DFT results

TaTiO4 (Cmmm) | PBE | magnetic moment: 0.12 μB per atom
Li3W4O12 (Im-3m) | PBEsol | formation energy: -2.17 eV per atom